DFT results

Within HSE06, La2Pd2ZnHgGa4 in C222 (remark: doubtful: the cell and its end members may not have kept one structure) is found to have an energy of mixing ΔE<sub>mix</sub> (reference states: LaPdZnGa<sub>2</sub> and LaPdHgGa<sub>2</sub>, both in space group I-4m2) of -3.615 meV/atom.